DFT results

A (001) slab of CoNi2 (about 10 Å thick, with Pt for the outermost Ni) was studied in HSE06 hybrid DFT, where its electronic DOS in a window of about ±0.2 eV centered on the Fermi energy equals 0.314 states/eV per atom, its spin polarization P close to the Fermi level equals -42.74 % and its highest spin moment of any atom equals 2.233 Bohr magnetons.
Neutral antisite platinum on the scandium sublattice (next to 8 Pt and 6 Sc) in Sc5Pt4Ga (P4/mmm) (40-atom cell, from the pure elements) was studied in DFT (PBEsol) (remark: doubtful), where its formation energy equals 0.75 eV.
AmCl3 (P63/m) was studied in r2SCAN meta-GGA (remark: doubtful), where its electronic DOS in a window of about ±0.4 eV centered on the Fermi energy equals 0.990 states/eV per atom and its spin polarization P close to the Fermi level equals 100 %.
Within DFT (PBEsol), the (11-20) surface of PdNi3 (R-3m) (5.1 Å film) is found to have an electronic DOS in a window of about ±0.2 eV centered on the Fermi energy of 1.868 states/eV per atom, a spin polarization P close to the Fermi level of -83.41 % and a highest spin moment of any atom of 0.859 Bohr magnetons.
Within DFT (PBEsol), the (100) surface of CaPtGeSi2 (I4mm) (6.4 Å film) (remark: doubtful) is found to have an electronic DOS in a window of about ±0.2 eV centered on the Fermi energy of 0.525 states/eV per atom.
Within r2SCAN meta-GGA, a neutral Zr vacancy in ZrTa3C4 (I4/mmm) (32-atom cell) is found to have an average outward displacement of the defect's nearest neighbors of -0.001 Å and a largest atomic shift in the host crystal of 0.111 Å.
zinc-blende CdSe was studied in r2SCAN meta-GGA, where its directionally averaged hole effective mass (harmonic mean) equals 0.228 mₑ. When CdSe (P63mc) is measured, the hole mass is 0.6 m_e.
Within DFT-LDA, a neutral In-on-As antisite (site 2 of 3) in InAl4As3Sb2 (Cm) (30-atom cell, from the pure elements) (remark: doubtful: it includes the strain energy of another functional's geometry) is found to have a formation energy of 2.78 eV.
MgCd2Sc6In3 (C2/m) was studied in PET-MAD-S 1.6 (machine-learned potential), where its E_form equals -0.41 eV atom⁻¹.
A neutral interstitial oxygen atom in SrAg9Zn3 (C2/m) (26-atom cell, from the pure elements) was studied in r2SCAN+D4, where its formation energy equals -2.05 eV.
Within r2SCAN meta-GGA, Cs2Tl3Br5 (C2/m) is found to have an E_form of -1.47 eV atom⁻¹.
Within r2SCAN meta-GGA, Ca substituting for Zn in Cu2ZnSnS4 (I-4) (1 in 4) is found to have a substitutional energy of -1.82 eV.
The (10-10) face of Sc3Pt2Ga3 (P-62m) (12.2 Å film) was studied in r2SCAN+SOC, where its vacuum work function equals 3.66 eV.
Bi6Sb3AsSe4 (P1) was studied in DFT (PBEsol), where its E_form equals -0.09 eV atom⁻¹.
Cs2SrSn2Se4 (C2/m) was studied in PBEsol+D3(BJ), where its electron effective mass m* equals 0.32 mₑ.
Within r2SCAN meta-GGA, a (10-10) slab of CoPd (about 9 Å thick ({211} on the underlying cubic axes), with Cu for the outermost Pd) is found to have a net magnetic moment μ of 1.07 Bohr magnetons per atom.
Within r2SCAN meta-GGA, Y substituting for Ti (site 2 of 2) in D024 TiPt3 (P63/mmc) (1 in 12) is found to have an electronic DOS in a window of about ±0.4 eV centered on the Fermi energy of 0.448 states/eV per atom.
Mo4Cr5 (I4/mmm) was studied in DFT (PBEsol), where its B_0 equals 273 GPa.
The (101) surface of RbAuS2 (P4/mbm) (14.5 Å film) was studied in HSE06 hybrid DFT, where its γ_surf equals 0.54 J/m².
Within HSE06 hybrid DFT, a neutral interstitial lithium atom in monoclinic Lu2O3 (30-atom cell, Lu-rich) (remark: doubtful: it includes the strain energy of another functional's geometry) is found to have a formation energy of 2.58 eV.
Within r2SCAN+D4, boron replacing carbon in beta-CdC2O4 (1 in 8) is found to have a net spin magnetisation per cell of 1 Bohr magnetons and a highest spin moment of any atom of 0.126 Bohr magnetons.
The (110) face of NaBi3O4Br2 (Amm2) (7.8 Å film) was studied in HISS, where its IP equals 6.37 eV.
Within DFT (PBEsol), arsenic replacing sulfur (site 1 of 4) in Tl3Cu3Ta2S8 (P1) (1 in 16) is found to have a net spin magnetisation per cell of 1 Bohr magnetons and a highest spin moment of any atom of 0.204 Bohr magnetons.
Selenium replacing phosphorus (next to 2 Cu and 2 Si) in CuSi2P3 (Cm) (1 in 15) was studied in r2SCAN meta-GGA, where its lattice parameter a equals 6.441 Å, its b-axis length equals 11.05 Å, its c-axis length equals 3.713 Å, its mean dopant-site bond length (CN = 4) equals 2.398 Å and its ΔV_atom/V_atom equals 0.834 %.
The (110) face of Cs2Pd3S4 (Fmmm) (10.8 Å film) was studied in r2SCAN meta-GGA (remark: doubtful: a missing or small moment may come from starting with too little spin, or none), where its vacuum work function equals 4.01 eV.
Within r2SCAN meta-GGA, BaTiPN (P4/nmm) is found to have an electronic DOS in a window of about ±0.4 eV centered on the Fermi energy of 0.128 states/eV per atom and an enthalpy of mixing ΔH_mix from the P4/nmm end members BaTiN2 and BaTiP2 of 141.4 meV/atom.
Fe4CoPd2Ni (I4/mmm) was studied in r2SCAN meta-GGA, where its calculated energy band gap equals 0.00 eV.
A neutral tin-site vacancy in Cu4SnSb (F-43m) (24-atom cell, from the pure elements) was studied in PET-OMat-S (machine-learned potential), where its formation energy equals -0.21 eV.
Within r2SCAN meta-GGA, gallium replacing aluminum (11-fold site) in IrAl3 (P63/mmc) (4.17% Ga) is found to have a lattice parameter a of 4.270 Å, a c-axis length of 7.752 Å, a mean dopant-site bond length (CN = 11) of 2.759 Å and a ΔV_atom/V_atom of 0.083 %.
EuCa2SnPb3 (C2/c) was studied in DFT (PBEsol), where its mean interatomic distance between tin and its 3 nearest neighbouring atoms equals 2.946 Å and its mean interatomic distance between lead and its 3 nearest neighbouring atoms equals 3.051 Å.
The (001) face of Pd5AuAl6 (P2/m) (6.5 Å film) was studied in HSEsol, where its electronic DOS in a window of about ±0.2 eV centered on the Fermi energy equals 0.342 states/eV per atom.
Neutral antisite mercury on the phosphorus sublattice in Cs4HgP2 (R-3m) (28-atom cell) was studied in r2SCAN meta-GGA, where its average outward displacement of the defect's nearest neighbors equals 0.187 Å and its largest atomic shift in the host crystal equals 0.471 Å.